Task: estimate the r²SCAN result for HfTaCP (P63mc).
Answer: heat of formation -1.08 eV per atom

Task: estimate the r²SCAN+rVV10 result for a (11-20)-oriented surface of InSnS₂ (R-3m, #166).
Answer: surface energy γ 0.18 J m⁻²

Task: estimate the HSEsol result for Tl₂Hg₄AlBr₃Cl₆ (P1, #1) (remark: without LO-TO splitting).
Answer: top zone-centre optical mode 507 cm-1

Q: What does PBEsol, with HSE06's band energies give for zincblende SnSi (carriers: both)?
A: The electron mobility μe along the most favorable axis, from full electron–phonon matrix elements is 820 cm2/V·s, the n-type weighted mobility μn(md*/m0)^(3/2) is 950 cm2/V·s, the electron transport relaxation time τe is 97 fs, the thermopower magnitude at an electron density of 10¹⁸ cm⁻³ from the same model is 440 μV K⁻¹, the relative contribution of acoustic phonons to the resistivity for conduction electrons, to the nearest 5 per cent is 75 % and the n-type density-of-states effective mass from HSE06 bands is 1.10 m₀.

Task: estimate the r²SCAN+rVV10 result for LiZnTiWO6 (R3).
Answer: cell volume per atom 10.2 A^3/atom

Task: estimate the r²SCAN+rVV10 result for BiIn₃Te₄ (I4/mmm, #139).
Answer: bulk elastic modulus 47 GPa

Q: What does r²SCAN give for a (110)-oriented surface of TaBeB (I4₁md, #109)?
A: The work function is 4.60 eV.

Q: What does isotropic Eliashberg theory in r²SCAN give for Sc₄O₃N (R-3m, #166)?
A: The superconducting Tc within the isotropic approximation to Eliashberg theory is 7.9 K.